{"formula": "monoclinic HfO2", "case": "In_Hf–Ba_Hf pair", "xc": "hybrid DFT (HSE06)", "remark": "the host may rearrange around Ba_Hf–In_Hf(-1)", "M_tot (q = -1) [μ_B]": 0}